Computed values

We ran rev-vdW-DF2 on adsorbed CH2NC on Ir(111) and found that its closest C(ads)–Ir(surf) contact is 2.04 Å, its max. C-N bond length (adsorbate) is 1.34 Å and its max. C-H bond length (adsorbate) is 1.10 Å.